Calculated properties

Within r2SCAN+rVV10, the reaction P-O + H2S → P-SH + H-O of one molecule with one P-O bond in P2O5-SiO2 glass with an atomic ratio Si:P of 8:1 (model composition Si32P4O74) (at the transition state for a representative 1.56 Å P–O bond, attacked P coordinated by 4 O, leaving O by 1 P and 1 Si at 153° to the bond) (remark: the glass is a bond-switching model; other bonds change too; the highest of 2 saddles; a higher saddle may lie on the way) is found to have a Bader charge on the attacked P atom of 3.37 e, a Bader charge on the leaving O atom of -1.53 e, a net Bader charge on the reacting molecule's S of -0.38 e and a net atomic charge of the transferred H from Bader analysis of 0.66 e. The reaction P-O + CH3OH → P-OCH3 + H-O of one molecule with one P-O bond in borophosphosilicate glass with three B and two P to 14 Si (modelled as Si28B6P4O75) (at one 1.57 Å bond picked for a low product, with the attacked P bonded to 4 O, and the leaving O to 1 P and 1 Si at an angle of 151° to the bond, with the molecule beside it, before it reacts) was studied in r2SCAN+rVV10 (remark: the glass is a bond-switching model), where its Bader charge on the attacked P atom equals 3.79 e, its Bader charge on the leaving O atom equals -1.60 e, its net Bader charge on the reacting molecule's O equals -1.21 e and its net atomic charge of the transferred H from Bader analysis equals 0.66 e.